First-principles data

Within LAK, an O-site vacancy in a stack of orthorhombic Hf0.5Zr0.5O2 between two TiN(111) contacts with O added at an areal density of 5.6 nm⁻² (8.9 Å from the surface atomic plane of the electrode at interface 1, on an orthorhombic Hf0.5Zr0.5O2 site coordinated to 2 Hf and 2 Zr, areal concentration 6.3×10¹³ cm⁻²) (remark: one site in one model) is found to have an electrons donated by the defect to the electrode (Bader) of 0.01.
Within PBE0-D3(BJ)//ωB97X-D3(BJ), gaseous SiF3(OCH2CF3) (name: trifluoro(2,2,2-trifluoroethoxy)silane) (remark: not checked against measurements; the ion is at best metastable) is found to have an adiabatic electron affinity EA_ad of -0.11 eV and an anion VDE of 2.56 eV.
L12 NbZn3 (single-crystalline, (001) top surface, in-plane current with I ⟂ [100], specularity parameter p = 0 at all surfaces) was studied in r²SCAN + a Boltzmann size-effect model (remark: not checked against measurements; its bulk resistivity comes from a calculation that missed its lab check), where its film resistivity ρ at t = 5 nm, T = 295 K equals 23.4 μΩ·cm, its film resistivity ρ at t = 10 nm, T = 295 K equals 18.3 μΩ·cm and its film resistivity ρ at t = 20 nm, T = 295 K equals 15.1 μΩ·cm.
a free-standing (111) film of 3 cation layers cut from monoclinic (P21/c) Hf0.5Zr0.5O2 (Hf and Zr in alternate planes, with 4 H2O taken up on each face per 49 Å² cell) was studied in r²SCAN+rVV10 (remark: this method missed its lab check), where its E_surf (mean of both faces, relative to the crystal and free H2O at 0 K) equals -0.2 J m⁻² and its energy of adsorption on the initially bare film, per H2O (negative when energetically favoured) equals -1.367 eV.
Within rev-vdW-DF2, Mo(CH3NCH2)(N(CH3)2)/Mo(110) (remark: this method missed its lab check) is found to have a formation energy taking Mo(s), CH4(g), NH3(g) and H2(g) as the reference states of 1.69 eV.
Within HSE06 ΔSCF on r²SCAN+rVV10 geometries, a surface O atom (bonded to 3 Al; 2.3 Å below the surface's top heavy atom) of amorphous Al2O3 with 7.2 F per nm² (remark: its lab check passed, but had no case like this; one small patch, and a learned potential made the glass; the surface is metastable, as it has a lower form) is found to have a binding energy E_b of the oxygen 1s level with respect to the vacuum level on a scale anchored to one measured peak of 538.76 eV and an O 1s core-level shift with respect to the substrate line of 1.05 eV.
the reaction Ni(CH2CHCH2)(Cp)* → Ni(Cp)* + CH2CHCH2* on Si-terminated NiSi2(111) was studied in RPBE//rev-vdW-DF2 (remark: this method puts whole depositions too far uphill), where its surface reaction energy ΔE, each adsorbate in its own cell equals -1.08 eV.
gaseous CH2(SiMe3)2 (name: bis(trimethylsilyl)methane) was studied in PBE0-D3(BJ)//ωB97X-D3(BJ), where its vertical IP equals 9.27 eV and its adiabatic IP equals 8.49 eV.
Within r²SCAN+rVV10, polar orthorhombic (Pca21) HfO2 ((011) film at -1% biaxial strain, uniform polarization reversal with the polar and spacer layers swapping roles) (remark: this method missed its lab check; real films switch at far lower fields) is found to have an intrinsic coercive field from the maximum slope of the switching path, forward of 19.4 MV/cm and a theoretical intrinsic coercivity from the steepest slope of the polarization-reversal path, backward of 19.5 MV/cm.
Within HSE06 on r²SCAN geometries, the (111) CTB in gallium phosphide (space group F-43m) (periodic rotation twins 36 Å apart, stretched 3% perpendicular to the twin plane, work against the corresponding constant stress counted) (remark: not checked against measurements) is found to have a calculated decrease in band gap of 0.016 eV, a valence-band offset relative to the perfect crystal (positive when the edge is higher) of 0.011 eV, a conduction band offset relative to the perfect crystal (positive upward) of -0.005 eV and a calculated band gap of the perfect crystal of 2.198 eV.
Within r²SCAN ΔSCF, an O atom occupying a N lattice site neighboring an Al vacancy in wurtzite aluminum nitride (space group P6_3mc) (charge -2, atom: Al with 1 O at 1.82 Å and 3 N at 1.87 to 1.89 Å, 1.8 Å from the defect) (remark: such values missed their lab check, which had only other elements) is found to have a ΔE_B(Al 2p) relative to the perfect crystal of -0.33 eV, an initial-state contribution to the Al 2p core-level shift relative to the perfect crystal of -0.43 eV and a final-state term of the Al 2p CLS (referenced to the defect-free bulk) of 0.10 eV.
Within transition-state theory on rev-vdW-DF2//r²SCAN+rVV10, butanoic acid adsorbed on clean (111) surface of copper (A = 0.88 nm² per cell) (remark: this method missed its lab check on desorption) is found to have an Arrhenius activation energy for molecular desorption (250 °C) of 0.50 eV, a log10 of the rate coefficient for molecular desorption in s⁻¹ at 150 °C of 10.8, a log10 of the rate coefficient for molecular desorption in s⁻¹ at 250 °C of 11.9 and a log10 of the rate coefficient for molecular desorption in s⁻¹ at 350 °C of 12.7.
Within RPBE-D3//r²SCAN+rVV10, CF2 adsorbed on monolayer WS2 (freestanding) (molecularly adsorbed at 0.72 per nm²) (remark: not checked against measurements) is found to have an adsorption energy E_ads (negative = exothermic) of -0.13 eV.
Within transition-state theory with Eckart tunneling on ωB97M-V//ωB97X-D3(BJ), the reaction TaF5(g) + SiH4(g) → Ta(SiH3)F4(g) + HF(g) (remark: not checked against measurements) is found to have a log10(k_∞/cm³ molecule⁻¹ s⁻¹) at 100 °C of -39.0, a log10(k_∞/cm³ molecule⁻¹ s⁻¹) at 200 °C of -33.3, a log10(k_∞/cm³ molecule⁻¹ s⁻¹) at 300 °C of -29.5 and a log10(k_∞/cm³ molecule⁻¹ s⁻¹) at 400 °C of -26.8.
Si–N scission by HF2⁻(aq) at Si(OH)2-NH in cyclo-Si(OH)2NH(SiH2NH)2 (Si3N4 cluster model) (3 added explicit waters, c(etchant) = 1 mol/L, along the associative path) was studied in LC-ωPBE-D3(BJ)/SMD//B3LYP-D4 (remark: this method missed its lab check), where its reactant-complex free energy at 25 °C, referenced to the free reactants equals 18.0 kJ mol⁻¹, its free energy of the Si–F bond-forming transition state TS1 relative to the isolated reactants at 25 °C equals 63.5 kJ mol⁻¹, its Gibbs energy of the addition intermediate at 25 °C measured from the isolated reactants equals 6.9 kJ mol⁻¹, its free energy of the second transition state (Si–N bond breaking) relative to the isolated reactants at 25 °C equals 13.2 kJ mol⁻¹ and its Gibbs free energy change from the separated reactants to the product complex at 25 °C equals -30.2 kJ mol⁻¹.
Within r²SCAN-D4/SMD//B3LYP-D4, the aqueous cleavage of the Si-Si bond of Si(SiH3)F2-SiH3 (a cluster model of silicon) by HF2⁻ with NH4⁺ (3 further explicit waters, etchant at 1 mol/L, its parts already together, associative path) (remark: this method missed its lab check; no saddle was found, so a constrained structure stands in for it) is found to have a Gibbs free energy of TS2 (Si–Si bond cleavage) relative to the separated reactants at 25 °C of 63.3 kJ mol⁻¹ and a free energy of the third transition state (Si–F bond forming, hydrogen transfer) with respect to the isolated reactants at 25 °C of 58.7 kJ mol⁻¹.
the gas-phase dissociative electron attachment e⁻ + InEtCl → InCl + C2H5⁻ was studied in B2GP-PLYP-D3(BJ)//ωB97X-D3(BJ) (remark: not checked against measurements), where its reaction threshold energy from thermochemistry at 0 K equals 0.72 eV.
Within DFT (r2SCAN), Se substituting for Si at the (111) coherent twin boundary in silicon carbide (space group F-43m) (rotation twin, q = 0) (remark: not checked against measurements; a lower structure may be missing) is found to have a segregation energy at the site closest to the fault plane (negative = bound) of 0.173 eV, a segregation energy at the lowest-energy site near the fault (negative = bound) of -0.112 eV and a Δγ per 1% of sites (dilute random solution estimate) of 3.1 mJ/m².
Within HSE06 on r²SCAN+rVV10 geometries, a vacuum-separated ZrO2 (110) slab containing 6 cation planes and constructed from the tetragonal structure (space group P42/nmc) (indexed with a = 3.6 Å, b = 3.6 Å, c = 5.2 Å, 1 × (3 O → 2 N) per face per 26 Å² cell) (remark: this method missed its lab check; it may have no barrier to the lower form; only metastable; the k-mesh can miss a band edge) is found to have a bulk-referenced ionization potential on the side with the higher vacuum level of 9.02 eV and an ionisation energy from the bulk band edge (face with the lower vacuum level) of 7.18 eV.
wurtzite Al0.75Sc0.25N alloyed with La at 8.33% of the cation sites ((0001) film, in-plane biaxial strain 0%, a single quasi-random Al32Sc12La4N48 configuration) was studied in DFT (r2SCAN) (remark: the same calculation in r2SCAN+rVV10 missed its lab check), where its k_t^2 equals 13.7 %.
Within DFT-PBEsol, a Cl atom occupying an Al lattice site in Os2Al3 (space group I4/mmm) (4e sublattice of Al) (remark: not checked against measurements) is found to have a relative formation energy of Cl (most stable site = 0) under extreme Os-rich conditions, at which a native defect forms at no energy cost of 0.00 eV, a relative formation energy of Cl (most stable site = 0) under extreme Al-rich conditions, at which a native defect forms at no energy cost of 0.71 eV and a ΔE_f relative to the most stable Cl site (midpoint chemical potentials) of 0.00 eV.
Within scalar-relativistic r²SCAN, a single gas-phase pair of neutral Sc and Fe atoms (most stable electronic state found within the spin-unrestricted approach) is found to have a spin-squared expectation value ⟨S²⟩ at 0.5 Å of 1.12, a spin-squared expectation value ⟨S²⟩ at 0.6 Å of 0.75, a spin-squared expectation value ⟨S²⟩ at 0.7 Å of 0.75, a spin-squared expectation value ⟨S²⟩ at 0.8 Å of 0.75, a spin-squared expectation value ⟨S²⟩ at 0.9 Å of 0.75 and a spin-squared expectation value ⟨S²⟩ at 1 Å of 0.75.
Within DFT-PBEsol, the band of the bend of SiH bonded to Ge and two Si (2 modes per cell) at the reacting site after the step H* + H* → H2(g) (at two bonded surface atoms (Ge-H and Ge-H)) on (110) surface of silicon covered by hydrogen atoms (in-plane cell area of 1.3 nm²) (remark: not checked against measurements; the product may have lower forms) is found to have an infrared intensity per cell for polarization perpendicular to the surface of 0.9 km/mol.
e + Ni(CO)3(N2) → N2 + Ni(CO)3+ + 2e (dissociative ionization, gas phase) was studied in B2GP-PLYP-D3(BJ)//ωB97X-D3(BJ) (remark: not checked against measurements; the double hybrid and the other functionals disagree), where its reaction threshold energy from thermochemistry at 0 K equals 10.27 eV.